Simulation summary

K2LiScAs2 in Ibam by HSEsol => calculated bandgap energy 1.79 eV
Cs2YMn(CN)6 in Fm-3m by r2SCAN meta-GGA => calculated bandgap energy 2.83 eV
S2O3F4 in P-1 by r²SCAN+D4 => calculated bandgap energy 4.83 eV
Cs3Rb2Br2Cl3 in P4/mmm by HSE06 hybrid DFT => calculated bandgap energy 5.80 eV
TbMoO4Cl in C2/m by r2SCAN meta-GGA (remark: 4f levels left out) => calculated bandgap energy 2.99 eV
Cs2LiCoCl6 in R-3m by HSE06 hybrid DFT => calculated bandgap energy 3.23 eV
ThCo2Ge2 in I4/mmm, no spin by r2SCAN meta-GGA => calculated bandgap energy 0.00 eV
Rb3LaBr6 in R-3c by HSE06 hybrid DFT => calculated bandgap energy 5.60 eV
Sc3Be3Si2B in P-62m by DFT (PBE) => calculated bandgap energy 0.00 eV
LaScS4 in P21 by HSE06 hybrid DFT => calculated bandgap energy 0.84 eV
GeClF3 in Cmc21 by HSE06 hybrid DFT => calculated bandgap energy 6.46 eV
RbCuMn3Te4 in Imm2 by HSE06 hybrid DFT => calculated bandgap energy 0.00 eV